Computed values

At the DFT (PBEsol) level, thortveitite-type magnesium pyroarsenate [C2/m] (+2% uniaxial strain along [010], other dimensions held) shows a hole effective mass (harmonic mean over directions) of 1.393 m_0, a median energy of optical excitations of 9.615 eV, an energy relative to the unstrained structure of 1.938 meV per atom and an applied uniaxial stress (σ > 0 for tension) of 3.023 GPa.

At the PET-OMAD-S (machine-learned potential) level, ScRhPtSn [I-4m2] shows a cell volume per atom of 16.6 Å^3/atom.

At the vdW-DF-cx level, La8IrRuZn6 [Cmmm] shows a density of states within about 0.4 eV of the Fermi energy of 0.781 states/eV per atom.

At the DFT (PBEsol) level, RbUF6 [R-3] shows a computed VBM–CBM gap of 0.80 eV.

According to r2SCAN meta-GGA, CsPH [C2/m] has a computed VBM–CBM gap of 0.93 eV.

At the PBE+U level, Cs2CrV2O8 [Pba2] shows a maximum atom-resolved spin moment of 2.060 μB.

According to HSE06 hybrid DFT, bismuth dioxide [I41/amd] (remark: doubtful: it includes the strain energy of another functional's geometry) has a total energy with respect to the rutile-type structure of 3.03 meV per atom.

According to optB88-vdW, LuZnSn2 [P4/nmm] (remark: doubtful: it includes the strain energy of another functional's geometry) has a heat of formation of -0.36 eV/atom.